First-principles data

compound & symmetry & case & functional & maximum dynamically screened moment of a d shell in the paramagnetic state [Bohr magnetons] & highest instantaneous on-site magnetic moment of the d electrons [Bohr magnetons] \\
\hline
V4O5 & I4/m & on the lattice of Ti4O5 & PBEsol+DMFT & 2.122 & 2.421 \\